DFT results

When a neutral Ga vacancy defect in La5Pd2Ga [Fmmm] (32-atom supercell) is calculated with rev-vdW-DF2 (remark: doubtful: the average over energy may be far from the value at the Fermi level itself, and can even change the other way), the N(E) within ~0.4 eV of EF is 1.166 states/eV per atom.
When a neutral As vacancy defect (site 3 of 8) in In3Ga5As8 [R3m] (48-atom supercell) is calculated with r2SCAN, the calculated E_gap (HOMO-LUMO) is 0.000 eV.
We ran HSE06 on a Cd atom occupying a Zn lattice site in Mg2ZnS3 [Cc] (substitution level 1/6) and found that its cell parameter a is 6.868 Å, its length of lattice vector b is 11.90 Å, its unit cell dimension c is 6.868 Å, its average distance from the impurity site to the 4 nearest atoms is 2.527 Å and its lattice volume change on a per-atom basis is 1.344 %.
We ran r2SCAN on the (110) surface plane of Ba2LaAu [P4mm] (slab thickness = 11.1 Å) and found that its surface energy γ is 0.44 J/m².
We ran HSE06 on the (10-10) surface plane of K2HfH6 [P-62m] (slab thickness = 5.4 Å) and found that its calculated minimum direct band gap is 3.739 eV.
When Li substituting for Ga in wurtzite GaAs [P63mc] (1 in 18) is calculated with PBEsol (remark: doubtful), the substitution energy E_sub is 1.02 eV.
We ran r²SCAN+D3(BJ)-ATM on a N atom occupying an O lattice site (next to 1 P) in Y2VPO8 [I-4m2] (substitution level 1/24) and found that its total spin moment ms of the cell is 1 μB and its maximum local spin moment is 0.564 μB.
We ran PET-OMat-S (machine-learned potential) on a neutral Ni vacancy defect (site 2 of 4) in RhCo2Ni9 [P4/mmm] (pure-element reservoirs, 48-atom supercell) and found that its defect formation energy is 1.66 eV.
When the (100) surface plane of VAu3 [P4/nmm] (slab thickness = 9.3 Å) is calculated with r²SCAN+SOC (remark: doubtful: it includes the strain energy of another functional's geometry), the surface energy γ is 1.25 J/m².
We ran LDA on a neutral Ge vacancy defect (site 4 of 6) in SnGe6Se3Te4 [Cm] (42-atom supercell) and found that its calculated maximum bandgap in the neighbourhood of the Fermi energy is 0.439 eV and its calculated E_gap (HOMO-LUMO) is 0.000 eV.
When a Te atom occupying a Se lattice site in a sheet of Hf2S3Se (substitution level 1/6) is calculated with PET-MAD-S 1.6 (machine-learned potential), the substitution energy E_sub is 0.85 eV.
When ullmannite (NiSbS) is calculated with r2SCAN, the N(E) within ~0.4 eV of EF is 0.452 states/eV per atom.
We ran HSE06 on the (101) surface plane of K2SCl4Br2 [I4/m] (slab thickness = 17.0 Å) and found that its calculated minimum direct band gap is 2.699 eV.
We ran PET-MAD-S 1.6+D3(BJ) (machine-learned potential) on a neutral S vacancy defect (site 2 of 2) in Ga8TeSe5S2 [Pm] (pure-element reservoirs, 32-atom supercell) and found that its defect formation energy is 3.69 eV.
When CaPbMoO5 [Imm2] is calculated with ωB97X, the onset of the high-absorption region (α ≥ 10/μm) is 8.347 eV, the optical reflectivity at a wavelength of 589 nm is 7.528 %, the n at 589 nm is 1.756, the extinction coefficient at 589 nm is 0.000, the n at 193 nm is 1.952 and the extinction coefficient at 193 nm is 0.000.
When a sheet of Hf4NbS10 [C2/m] (2 layers) is calculated with HSE06+D3(BJ), the N(E) within ~0.2 eV of EF is 0.150 states/eV per atom.